{"compound": "NaPS₃", "space_group": "P2₁", "method": "HSE06", "enthalpy of formation [eV atom⁻¹]": -0.6}
{"compound": "BiLa₃O₄Cl₄", "space_group": "Amm2", "method": "r2SCAN+rVV10", "enthalpy of formation [eV atom⁻¹]": -3.1}
{"compound": "CuCsCl₃", "space_group": "P2₁2₁2₁", "method": "r2SCAN+rVV10", "enthalpy of formation [eV atom⁻¹]": -1.4}
{"compound": "Sb₄Te₃", "space_group": "R-3m", "method": "r2SCAN+rVV10", "enthalpy of formation [eV atom⁻¹]": -0.1}
{"compound": "Co₂LiF₆", "space_group": "P312", "method": "r2SCAN+U", "enthalpy of formation [eV atom⁻¹]": -2.4}
{"compound": "VIBr", "space_group": "Pnma", "method": "r²SCAN", "enthalpy of formation [eV atom⁻¹]": -1.0}
{"compound": "double perovskite UCaSr₂O₆", "method": "r²SCAN", "enthalpy of formation [eV atom⁻¹]": -3.4}
{"compound": "NaBC₂O₆", "space_group": "P-4m2", "method": "HSE06", "enthalpy of formation [eV atom⁻¹]": -1.7}
{"compound": "LiO3", "space_group": "P42nm", "method": "r²SCAN", "enthalpy of formation [eV atom⁻¹]": -0.6}
{"compound": "V₂RbO₅", "space_group": "Cc", "method": "r2SCAN+U", "enthalpy of formation [eV atom⁻¹]": -2.4}
{"compound": "Eu2IrPt", "space_group": "Amm2", "method": "r²SCAN", "enthalpy of formation [eV atom⁻¹]": -0.7}
{"compound": "ZrCa₃NaSe₅", "space_group": "P-1", "method": "r2SCAN+rVV10", "enthalpy of formation [eV atom⁻¹]": -2.0}
{"compound": "Mo₃Mg₂BaO₁₂", "space_group": "P6₃/m", "method": "r2SCAN+U", "enthalpy of formation [eV atom⁻¹]": -2.5}
{"compound": "LuOI", "space_group": "P4/nmm", "method": "optB86b-vdW", "enthalpy of formation [eV atom⁻¹]": -2.8}
{"compound": "Ga₂Pt₃Pd₃Si", "space_group": "P-62m", "method": "PBE", "enthalpy of formation [eV atom⁻¹]": -0.6}
{"compound": "K₄Rb₂S₃", "space_group": "C2/m", "method": "r²SCAN", "enthalpy of formation [eV atom⁻¹]": -1.2}
{"compound": "Ni₄Mn₂Ba₃As₆", "space_group": "I4/mmm", "method": "r²SCAN", "enthalpy of formation [eV atom⁻¹]": -0.8}
{"compound": "Au₂CaSrGe₂", "space_group": "P-6m2", "method": "r²SCAN", "enthalpy of formation [eV atom⁻¹]": -0.8}
{"compound": "CoRh2O4", "space_group": "Fd-3m", "method": "PBE", "enthalpy of formation [eV atom⁻¹]": -0.7}
{"compound": "PdK₂Cl₅", "space_group": "P4/mmm", "method": "HSEsol", "enthalpy of formation [eV atom⁻¹]": -1.4}
{"compound": "BaFe2Ti2O8", "space_group": "C2/m", "method": "r2SCAN+U", "enthalpy of formation [eV atom⁻¹]": -2.7}
{"compound": "PbSe", "space_group": "I41/a", "expt.": "PbSe (Fm-3m): formation enthalpy = -102.9 kJ/mol, or -0.5332 eV/atom (298 K)", "method": "r2SCAN+rVV10", "enthalpy of formation [eV atom⁻¹]": -0.6}
{"compound": "Y₃CaH₆", "space_group": "R-3m", "method": "PBE", "enthalpy of formation [eV atom⁻¹]": -0.6}
{"compound": "AuRbF₂", "space_group": "Pa-3", "method": "r²SCAN", "enthalpy of formation [eV atom⁻¹]": -1.8}